Crystal & Space group & System & Method & Remark & Result \\
\hline
NbSnS2Se2 & P-6m2 & - & DFT (LDA) & - & mean atomic volume 20.8 A^3/atom \\
FeMn2Pt & P4/mmm & - & PBEsol+DMFT & - & theoretical energy band gap 0.00 eV \\
CdCuOS & P4/nmm & +1.5% biaxial strain in the (100) plane & DFT-r2SCAN & without LO-TO splitting & highest phonon wavenumber at q = 0 (without LO–TO splitting) 603 cm^-1 \\
ScInAl$_2$N$_4$ & P2/m & - & OFR2 & - & formation energy from the elements -1.13 eV/atom \\
Sc2GeTe & R3m & - & DFT-HSE06 & - & electronic density of states near the Fermi level (within about 0.2 eV) 0.118 states/eV per atom \\
NaZn$_2$AlS$_4$ & I$\bar{4}$2m & - & optB88-vdW & doubtful: it includes the strain energy of another functional's geometry & formation energy from the elements -1.15 eV/atom \\
ScAgTe2 & P-421m & - & PET-OMAD-S (machine-learned potential) & - & Hill shear modulus 26.13 GPa; Hill-averaged Young's modulus 66.97 GPa; c$_{11}$ 77.42 GPa; c$_{12}$ 35.56 GPa; c$_{13}$ 42.77 GPa; c$_{33}$ 63.66 GPa \\
Sc$_2$TiGaO & P4/mmm & - & r2SCAN+D3(BJ) & - & net spin moment 0.23 μ_B/atom \\